Task: estimate the PET-OMat-S (machine-learned potential) result for LaNiSnGe (Cmcm).
Answer: formation energy from the elements -0.7 eV/atom

Task: estimate the PBEsol result for ScInSe2 (R3m, rhombohedral).
Answer: V/N 24 Å3/atom

Q: What does r²SCAN give for Sc6AsPS4 (Pmmm) (1 + 1 superlattice)?
A: The V/N is 18 Å3/atom.

Q: What does r²SCAN give for Mn2CoIrPt4 (P4/mmm, tetragonal) (SL with (m, n) = (2, 2)) (remark: not the ground state)?
A: The N(E) within ~0.4 eV of EF is 0.692 states/eV per atom, the spin polarization ratio near the Fermi energy is 8.42 % and the highest spin moment of any atom is 4.017 Bohr magnetons.

Q: What does WC give for Fe2Pd4CuAg (P4/mmm, tetragonal) (SL with (m, n) = (1, 1))?
A: The N(E) within ~0.4 eV of EF is 0.711 states/eV per atom, the spin polarization ratio near the Fermi energy is -47.42 %, the highest spin moment of any atom is 2.926 Bohr magnetons, the magnetocrystalline anisotropy K per atom (K > 0 for an easy axis) is -0.004 meV atom⁻¹, the magnetocrystalline anisotropy energy density (positive for an easy axis) is -0.041 MJ/m³ and the orbital moment of the most magnetic element is 0.079 Bohr magnetons.

Task: estimate the PBEsol result for Sc3SiS2 (Immm, orthorhombic).
Answer: N(E) within ~0.4 eV of EF 0.327 states/eV per atom

Task: estimate the HSE06 result for Y2CrFeIn (Pmmm, orthorhombic) (SL with (m, n) = (1, 1)).
Answer: N(E) within ~0.4 eV of EF 0.576 states/eV per atom

Q: What does r²SCAN give for TaWCo8Cu2 (P-4m2, tetragonal) (SL with (m, n) = (2, 2))?
A: The mass density is 11.21 g/cm^3, the mean nearest-neighbour distance is 2.446 angstrom, the a-axis lattice constant is 4.655 angstrom, the c is 13.17 angstrom, the mean separation ⟨d⟩ between tantalum and its 16 closest neighbors is 2.770 angstrom and the mean separation ⟨d⟩ between tungsten and its 16 closest neighbors is 2.750 angstrom.